{"compound": "In3Al2As5", "space_group": "R3m", "system": "(11-20) surface plane, film 4.2 angstroms in thickness", "method": "DFT-PBEsol", "electron affinity [eV]": 3.68}
{"compound": "Cd4S2SeTe", "space_group": "Cm", "system": "(010) surface plane, film 6.4 angstroms in thickness", "method": "HSE06@PBE", "electron affinity [eV]": 3.76}
{"compound": "CaCl2", "space_group": "Fm-3m", "system": "(111) surface plane, film 7.6 angstroms in thickness", "method": "DFT (LDA)", "electron affinity [eV]": 2.50}
{"compound": "Ge5Si", "space_group": "Imm2", "system": "(010) surface plane, 12.0 Å thick hydrogen-passivated film", "method": "DFT-PBE", "electron affinity [eV]": 3.69}
{"compound": "Sb4S3Te3", "space_group": "Cm", "system": "two-dimensional (2D) nanosheet, 2 ML", "method": "PBE+D3", "remark": "doubtful", "electron affinity [eV]": 5.51}
{"compound": "In2TeSe", "space_group": "R3m", "system": "sheet, 2 layers", "method": "PBEsol+D3(BJ)", "remark": "doubtful", "electron affinity [eV]": 4.25}
{"compound": "Sc3GaN4", "space_group": "I4/mmm", "system": "(100) surface plane, film 11.2 angstroms in thickness", "method": "DFT-HSE06", "electron affinity [eV]": 2.40}
{"compound": "BiSbSeTe2", "system": "neutral point defect v_Te (next to 2 Bi and 1 Sb) in a sheet, 20 atoms/cell", "method": "DFT-PBE", "remark": "doubtful", "electron affinity [eV]": 4.34}